* ordered SrMgSi0.5Ge0.5 in No. 11: PET-OMAD-S (machine-learned potential) (remark: without LO-TO splitting) highest-frequency Γ mode without LO–TO splitting 283 cm^-1
* LaY5Sc2O12 in No. 1, at 6 GPa: r2SCAN d_max from Y to its first coordination shell 2.336 angstrom, relative change in volume ΔV/V_0 -3.648 %